Computed values

crystal & space group & case & method & remark & surface energy [J/m2] \\
\hline
Hf8Sn(1 0 0) slab & I4/mmm & slab thickness = 14.2 Å & PBEsol & - & 2.16 \\
BaPt4In6(0 0 1) slab & I-42m & slab thickness = 10.0 Å & PET-OMat-S (machine-learned potential) & - & 0.80 \\
Pd2AuCuSn4(11-20) slab & P-3m1 & slab thickness = 10.3 Å & PBEsol & - & 1.01 \\
beryllium oxide(0001) slab & P63/m & slab thickness = 4.1 Å & Tersoff (force field) & - & 0.62 \\
tetragonal iron disilicide(0 0 1) slab & - & slab thickness = 10.2 Å & LDA & doubtful: it includes the strain energy of another functional's geometry & 2.42 \\
ordered In0.5Ga0.5As0.25Sb0.75(11-20) slab & P3m1 & slab thickness = 6.6 Å & HSE06 & doubtful: it includes the strain energy of another functional's geometry & 0.37 \\
Rb2CuCl2Br2(1 0 0) slab & Cmce & slab thickness = 8.1 Å & LDA+U & doubtful: it includes the strain energy of another functional's geometry & 0.11 \\
Ca2Ir2In & P4/mbm & (100) surface, 10.3 Å film & HSE12s & doubtful: it includes the strain energy of another functional's geometry & 1.12 \\